1. Pb2SnNbO6 in P4/mmm, at 15 GPa: AM05 density of states within about 0.2 eV of the Fermi energy 0.374 states/eV per atom